Simulation summary

Compound  Symmetry  Theory  Remark  Formation energy from the elements [eV per atom]
V₅CoSi₂  P4̄m2, No. 115  MS0  -  -0.4
C₁₂H₄F₄Cl₂O₂  P1̄, No. 2  r2SCAN+D4  doubtful: it includes the strain energy of another functional's geometry  -0.4
GaAl₅P₅As  P3m1, No. 156  HSE06  -  -0.7
Ge4Sb2S7  R-3m  LDA  doubtful: it includes the strain energy of another functional's geometry  -0.5
NbMo₂S₃Se₃  P3m1, No. 156  rev-vdW-DF2  -  -0.9
K2LiBi  Cmcm  HSE06  -  -0.5
C₂H₄N₂Se₂  P2₁/c, No. 14  vdW-DF-cx  doubtful: it includes the strain energy of another functional's geometry  0.1
TaNbRu₂Cu₄  Pmm2, No. 25  PBEsol  -  0.0